Computed values

a-SiO2 (4.1 OH/nm²), MoCl5 adsorbed on a full inhibitor layer of tris(dimethylamino)(methyl)silane (bound by SiMe(NMe2)3 + H* → SiC5H15N2* + C2H7N; 1.4 per nm²), A = 1.45 nm² per cell by optB88-vdW//r2SCAN+rVV10 (remark: not checked against measurements; one patch of a glass that a learned potential made; the adsorbed precursor is ionized, so this holds only at about one per cell; the slab has a lower form) => E_ads of the molecule (negative = bound) -0.98 eV